Computed values

Within HSE06 (relaxed in HSE06) + transition-state theory with r2SCAN prefactors, a single H trapped at an O vacancy in amorphous In–Nb–O with an In:Nb cation ratio of 5:1 (averaged across sites) (remark: a learned potential made the glass; not checked against measurements) is found to have a common logarithm of the jump frequency in s⁻¹ for the lowest-barrier H migration step among metal cations, charge state +1, at 100 °C of -7.1, a common logarithm of the jump frequency in s⁻¹ for the lowest-barrier H migration step among metal cations, charge state +1, at 250 °C of -1.4 and a common logarithm of the jump frequency in s⁻¹ for the lowest-barrier H migration step among metal cations, charge state +1, at 400 °C of 1.8.

Within HSE06 + transition-state theory with r2SCAN prefactors, V_O defect in amorphous SnO2 (averaged across sites) (remark: a learned potential made the glass; not checked against measurements; leaves out hops that are too fast for the theory, which lowers the mean) is found to have a common logarithm of the vacancy jump frequency in s⁻¹ over the lowest barrier, charge state +2, at 100 °C of 2.0, a common logarithm of the vacancy jump frequency in s⁻¹ over the lowest barrier, charge state +2, at 250 °C of 5.2 and a common logarithm of the vacancy jump frequency in s⁻¹ over the lowest barrier, charge state +2, at 400 °C of 6.9.

Within HSE06 + transition-state theory with r2SCAN prefactors, interstitial O in amorphous In-Ga oxide (In:Ga = 3:1) (mean over sites) (remark: a learned potential made the glass; not checked against measurements; it may sooner change its charge at some sites; a lower hop is often missed; leaves out hops that are too fast for the theory, which lowers the mean) is found to have a log10 Γ for the lowest-barrier hop of the extra oxide ion, Γ in s⁻¹, q = -2, 100 °C of 1.1, a log10 Γ for the lowest-barrier hop of the extra oxide ion, Γ in s⁻¹, q = -2, 250 °C of 4.5 and a log10 Γ for the lowest-barrier hop of the extra oxide ion, Γ in s⁻¹, q = -2, 400 °C of 6.5.

O interstitial in amorphous InGaZnO4 (cooling rate 3 K/ps) (averaged across sites) was studied in DD-PBE0 + transition-state theory with r2SCAN prefactors (remark: a learned potential made the glass; not checked against measurements; it may sooner change its charge at some sites; a lower hop is often missed), where its log10 Γ for the lowest-barrier hop of the extra oxide ion, Γ in s⁻¹, q = -2, 100 °C equals 2.5, its log10 Γ for the lowest-barrier hop of the extra oxide ion, Γ in s⁻¹, q = -2, 250 °C equals 5.4 and its log10 Γ for the lowest-barrier hop of the extra oxide ion, Γ in s⁻¹, q = -2, 400 °C equals 7.0.

H_i in a-Sn-Zn-O (Sn:Zn = 2:1) (averaged across sites) was studied in DD-PBE0 + transition-state theory with r2SCAN prefactors (remark: a learned potential made the glass; not checked against measurements; in r2SCAN it would probably ionise first at most sites; a larger cell would probably lower r2SCAN's barrier at some sites), where its common logarithm of the jump frequency in s⁻¹ for the lowest-barrier H migration step among metal cations, charge state -1, at 100 °C equals 2.3, its common logarithm of the jump frequency in s⁻¹ for the lowest-barrier H migration step among metal cations, charge state -1, at 250 °C equals 5.4 and its common logarithm of the jump frequency in s⁻¹ for the lowest-barrier H migration step among metal cations, charge state -1, at 400 °C equals 7.1.

V_O in a-In-Mg-Zn-O (In:Mg:Zn = 3:1:2) (averaged across sites) was studied in DD-PBE0 + transition-state theory with r2SCAN prefactors (remark: a learned potential made the glass; not checked against measurements), where its common logarithm of the vacancy jump frequency in s⁻¹ over the lowest barrier, charge state +2, at 100 °C equals 2.7, its common logarithm of the vacancy jump frequency in s⁻¹ over the lowest barrier, charge state +2, at 250 °C equals 5.7 and its common logarithm of the vacancy jump frequency in s⁻¹ over the lowest barrier, charge state +2, at 400 °C equals 7.3.

V_O in a-In-Al-Zn-O (In:Al:Zn = 3:1:2) (averaged across sites) was studied in HSE06 + transition-state theory with r2SCAN prefactors (remark: a learned potential made the glass; not checked against measurements), where its common logarithm of the vacancy jump frequency in s⁻¹ over the lowest barrier, charge state +2, at 100 °C equals 4.4 and its common logarithm of the vacancy jump frequency in s⁻¹ over the lowest barrier, charge state +2, at 250 °C equals 6.8.

Within HISS + transition-state theory with r2SCAN prefactors, interstitial molecular N2 in amorphous In-Ga-Zn-O with In:Ga:Zn of 1:1:2 (sites beside voids, averaged) (remark: a learned potential made the glass; not checked against measurements; a lower hop is often missed; one hop doesn't show how mobile it is) is found to have a log10 of the per-second rate of N2 relocation over the lowest barrier, 0 charge state, 100 °C of -14.9, a log10 of the per-second rate of N2 relocation over the lowest barrier, 0 charge state, 250 °C of -7.0 and a log10 of the per-second rate of N2 relocation over the lowest barrier, 0 charge state, 400 °C of -2.6.

an interstitial H2 molecule in a-InZnO with In:Zn = 1:3 (sites beside voids, averaged) was studied in DD-PBE0 + transition-state theory with r2SCAN prefactors (remark: a learned potential made the glass; not checked against measurements), where its log10 of the per-second rate of H2 relocation over the lowest barrier, 0 charge state, 100 °C equals 0.5.